Computed values

CuSnBaSe3 (#11), (010) surface plane, 8.3 Å thick film; r2SCAN meta-GGA; ionization energy 4.13 eV
ordered MgBr0.5I1.5 (#6), freestanding sheet, 2-layer stack; r2SCAN+rVV10; ionization energy 6.65 eV
CuYBaSe3 (#11), (010) surface plane, 6.1 Å thick film; HSE06 hybrid DFT; ionization energy 4.90 eV
GaAlSe3, sheet; DFT-LDA; ionization energy 6.25 eV
melilite-type Y2Be2SiO7, (100) surface plane, 7.3 Å thick film; r2SCAN meta-GGA; ionization energy 5.93 eV
AlTi2O5 (#63), (001) surface plane, 9.7 Å thick film; BLYP+U; ionization energy 3.19 eV
CdNaRbO2, (001) slab, thickness ≈ 7 Å, indices referred to the ordered cell, K substituted for the outermost Rb; HLE17; ionization energy 4.78 eV
Sr2ZnO2I2 (I4/mmm), sheet, 2 layers; EV93; ionization energy 4.73 eV
BiKO2 (#15), (100) surface plane, 9.6 Å thick film; r2SCAN meta-GGA; ionization energy 5.49 eV
ordered HfS1.5Te0.5 (#12), freestanding sheet, 2-layer stack; r2SCAN+D3(BJ); ionization energy 5.17 eV
InAl4N5 (I-4), (100) surface, 10.6 Å film; HSE06 hybrid DFT; ionization energy 6.56 eV
MgCu2Se2 (R-3m), (11-20) surface, 11.7 Å film; optB86b-vdW; ionization energy 5.04 eV